Computed values

| compound | case | method | remark | ω_harm [cm-1] | harmonic LVM frequency with one ¹⁶O located 1.75 Å from the defect Al replaced by ¹⁸O [cm-1] |
|---|---|---|---|---|---|
| low quartz (SiO2) | aluminum–hafnium complex (Al_Si–Hf_Si), charge 0, C1 symmetry, local vibrational mode: the only one, mostly of atoms other than the defect's Al, in a phonon gap | DFT-r2SCAN | its lab check passed, but had no case like this | 1001 | 964 |